4H-SiC (space group P63mc), vacancy of Si next to interstitial O, 4H polytype, charge -1, spin 1/2, on the hexagonal site of Si, about Cs symmetry, nucleus: Si with 4 C at 1.84 to 1.90 Å, 1.84 Å from the atom with the most spin; PBEsol on HSE06 geometries; Voronoi spin population of the atom: 0.008 electrons
quartz (SiO2) (space group P3_221, No. 154), carbon substituting for oxygen complexed with a fluorine interstitial, charge 0, spin 1/2, about C1 symmetry, nucleus: Si with 3 O at 1.61 Å and 1 C at 1.82 Å, 1.82 Å from the atom with the most spin, mean of 2 alike; PBEsol on HSE06 geometries; Voronoi spin population of the atom: 0.023 electrons